With a dielectric-dependent hybrid+SOC, we obtain for the interface of KTa0.75Nb0.25O3 with KNbO3 grown on SrTiO3(001) (remark: this method failed a lab check: barrier for electrons) an electron barrier from the first layer into the second of -0.427 eV.